DFT results

Mo₃Ni (#223), neutral vacant Mo site (VMo), 32-atom simulation cell | optB88-vdW | density of states within about 0.4 eV of the Fermi level: 1.086 states/eV per atom
Sc₈SiAs₃Te₄ (#166), I atom occupying a Te lattice site (ITe) (site 1 of 2), 1 in every 8 substituted | r²SCAN | density of states within about 0.4 eV of the Fermi level: 0.434 states/eV per atom
MoPd₂Ge₃ (#26), neutral Mo antisite on the Pd site (MoPd) (5-fold site), vs. pure elements, 24 atoms/cell | r²SCAN+SOC (remark: doubtful: it includes the strain energy of another functional's geometry) | formation energy: 2.16 eV
TiAg₂Cu₃Al₄ (#8), neutral vacant Ag site (VAg) (13-fold site), vs. pure elements, 30 atoms/cell | r²SCAN (remark: doubtful: it includes the strain energy of another functional's geometry) | formation energy: 0.32 eV
(110) Sr₃In₂As₄ surface (#12), t_film = 12.1 Å | r²SCAN | electron affinity: 2.54 eV
NbWMoSe₆ (#8), Bi atom occupying a Se lattice site (BiSe) (site 3 of 6), 1 in every 18 substituted | r²SCAN+D3(BJ) | density of states within about 0.4 eV of the Fermi level: 0.342 states/eV per atom
(112̄0) InSnBi surface (#156), t_film = 3.4 Å | GGA-PBEsol (remark: doubtful) | density of states within about 0.2 eV of the Fermi level: 0.538 states/eV per atom
Ti₃AuN (#63), C atom occupying a N lattice site (CN), 1 in every 6 substituted | vdW-DF (remark: doubtful: it includes the strain energy of another functional's geometry) | substitution energy: 2.05 eV
Ca3La3Pd4 (C2), Pt substituting for Pd (site 1 of 3), 1 in 12 | HSE | density of states within about 0.4 eV of the Fermi level: 0.605 states/eV per atom
BaP₃ (#12) | mBEEF | formation energy: -0.80 eV/atom
Ca4AgAuCu8As6 (I-42m) | MS-PBEl (remark: doubtful: it includes the strain energy of another functional's geometry) | formation energy: -0.48 eV/atom
chalcopyrite CdGeAs₂ (#122), Ru atom occupying a Ge lattice site (RuGe), 1 in every 8 substituted | PET-MAD-S 1.6 (machine-learned potential) | substitution energy: 1.38 eV
CsAgTeS₃ (#14) | r²SCAN | calculated smallest direct gap: 1.886 eV
(0001) NiAl₆ surface (#148), t_film = 11.2 Å | GGA-PBEsol | surface energy: 0.98 J/m2
Ti2W2AlC3 (P63mc) | r²SCAN | lattice constant a: 3.030 Å | lattice constant c: 23.70 Å
TlCu₂BiCl₆ (#148), Pb atom occupying a Bi lattice site (PbBi), 1 in every 4 substituted | GGA-PBEsol | net spin moment of the cell: 0.999 μB | largest spin moment on one atom: 0.102 μB